## matlockite (PbClF) [P4/nmm]
r2SCAN results
total magnetic moment per atom: 0.00 μ_B/atom

## Nd2NiRhC4 [Pmm2]
r2SCAN results
remark: 4f moments left out
total magnetic moment per atom: 0.00 μ_B/atom

## BeSiP2 [I-42d]
r²SCAN+rVV10 results
total magnetic moment per atom: 0.00 μ_B/atom

## vacancy-ordered double perovskite rubidium hexachlorotellurate [Fm3̄m, no. 225]
r²SCAN+rVV10 results
total magnetic moment per atom: 0.00 μ_B/atom